Calculated properties

reaction IrCp(CO)2* → Ir(cyclo[CCHCHCHCH])(CO)2* + H* on Ir(111) precovered with 1.9 (Cp) per nm², 1.61 nm² cell by RPBE//rev-vdW-DF2 (remark: the layer has a lower arrangement that the search missed) → TS energy vs. gas-phase reactant 0.28 eV, transition-state energy relative to that on the clean surface, both referenced to the gas phase 0.96 eV